hydroxylated α-cristobalite SiO₂(101) with 4.9 single silanols per nm², reaction O-SiMe3* + MoO2Cl2 → O-MoO2Cl* + SiMe3Cl (inhibitor's displacement; following O-H* + SiMe3(NMe2) → O-SiMe3* + HNMe2; the grafted Si is bonded to one O of the surface), surface supercell of 1.63 nm² / r2SCAN+rVV10 / Bader charge of reacting O (TS) -1.49 e / Bader charge of reacting Si (TS) 2.82 e / Bader charge of reacting Mo (TS) 2.61 e / Bader charge of reacting Cl (TS) -0.65 e
amorphous HfO₂ with 6.7 OH/nm², reaction O-H* + HfCp(NMe2)3 → O-Hf(C5H5)(NMe2)2* + HNMe2 (HfCp(NMe2)3 = (cyclopentadienyl)tris(dimethylamido)hafnium) at a full inhibitor layer of butanoic acid (bound by nPrCOOH + OH* → C4H7O2* + H2O; 5.0 per nm²), less one molecule per cell,, supercell area of 1.19 nm² / r2SCAN+rVV10 (remark: a surface atom is drawn up, over an unknown barrier; an unconfirmed saddle; one patch of a glass that a learned potential made) / q_Bader of the reacting O atom at the transition state -1.31 e / q_Bader of the reacting H atom at the transition state 0.55 e / q_Bader of the reacting Hf atom at the transition state 2.42 e / q_Bader of the reacting N atom at the transition state -1.23 e
amorphous Al2O3 with 7.2 OH per nm², reaction O-H* + WCl5 → O-WCl4* + HCl at a full inhibitor layer of bis(dimethylamino)dimethylsilane (bound by SiMe2(NMe2)2 + H* → SiC4H12N* + C2H7N; 1.8 per nm²), 1.11 nm² cell / r2SCAN+rVV10 (remark: one patch of a glass that a learned potential made; the slab has a lower form) / q_Bader of the reacting O atom at the transition state -1.25 e / q_Bader of the reacting H atom at the transition state 0.51 e / q_Bader of the reacting W atom at the transition state 2.40 e / q_Bader of the reacting Cl atom at the transition state -0.51 e
m-ZrO₂(-111) hydroxylated with 4.5 bridging OH nm⁻², reaction O-H* + Ru(EtCp)2 → O-Ru(EtCp)* + EtCpH (Ru(EtCp)2 = bis(ethylcyclopentadienyl)ruthenium), supercell area of 1.33 nm² / r2SCAN+rVV10 / q_Bader of the reacting O atom at the transition state -1.26 e / q_Bader of the reacting H atom at the transition state 0.20 e / q_Bader of the reacting Ru atom at the transition state 0.76 e